ωB97M-V/C-PCM//B3LYP-D4 predicts that the aqueous cleavage of the Si-O bond of Si(OH)3-OSiH3 (a cluster model of SiO2) by water (helped by ethylenediamine) (3 further explicit waters, etchant at 1 mol/L, associative path) (remark: this method missed its lab check) has a ΔGRC relative to isolated reactants (T = 25 °C) of 3.6 kJ/mol, a ΔG‡(TS1) relative to separated reactants (Si–O formation + 2 H transfers, 25 °C) of 50.7 kJ/mol, a free energy ΔG of the reaction intermediate referenced to infinitely separated reactants (adduct, 25 °C) of 27.4 kJ/mol, a Gibbs free energy of TS2 (Si–O bond cleavage) relative to the separated reactants at 25 °C of 53.4 kJ/mol and a Gibbs free energy change from the separated reactants to the product complex at 25 °C of 12.0 kJ/mol.
ωB97M-V/C-PCM//B3LYP-D4 predicts that the reaction of the OH⁻ anion with Si(NH₂)₃–NHCH₃ (model compound for SiCN) that cleaves the Si–N linkage in water (3 additional explicit water molecules, 1 M etchant, associative mechanism) (remark: this method missed its lab check) has a ΔGRC relative to isolated reactants (T = 25 °C) of 34.2 kJ/mol, a relative Gibbs energy of TS1 (Si-O formation, 25 °C, separated reactants taken as zero) of 80.9 kJ/mol, a G_rel of the 1st intermediate (adduct, T = 25 °C, referenced to separated reactants) of 50.8 kJ/mol, a ΔG(separated reactants → adduct Int2) at 25 °C of 42.9 kJ/mol and a Gibbs free energy change from the separated reactants to the product complex at 25 °C of -20.6 kJ/mol.
PBE0-D3(BJ)/SMD//B3LYP-D4 predicts that the reaction of the HF₂⁻ anion with Si(CH₃)(OH)₂–NHSiH₃ (model compound for SiCN) that cleaves the Si–N linkage in water (3 additional explicit water molecules, 1 M etchant, associative mechanism) (remark: this method missed its lab check) has a ΔGRC relative to isolated reactants (T = 25 °C) of 11.9 kJ/mol, a relative Gibbs energy of TS1 (Si-F formation, 25 °C, separated reactants taken as zero) of 68.4 kJ/mol, a free energy ΔG of the reaction intermediate referenced to infinitely separated reactants (adduct, 25 °C) of 18.1 kJ/mol and a Gibbs free energy change from the separated reactants to the product complex at 25 °C of -21.0 kJ/mol.
ωB97M-V/SMD//B3LYP-D4 gives the aqueous cleavage of the B-O bond of [B(OH)2F-OSiH3]⁻ (a cluster model of borosilicate glass) by H3PO4 (dissociative mechanism, 3 additional explicit waters, etchant concentration 1 mol/L) (remark: this method missed its lab check) a ΔGRC relative to isolated reactants (T = 25 °C) of -0.2 kJ/mol, a Gibbs energy of the first transition state relative to the separated reactants (B-O breaks and H transfer, 25 °C) of 32.2 kJ/mol, a G_rel of the intermediate (bond cleaved without replacement, T = 25 °C, isolated reactants as zero) of 4.2 kJ/mol, a free energy of the second transition state (formation of the B–O bond) relative to the isolated reactants at 25 °C of 25.3 kJ/mol and a Gibbs free energy change from the separated reactants to the product complex at 25 °C of -1.3 kJ/mol.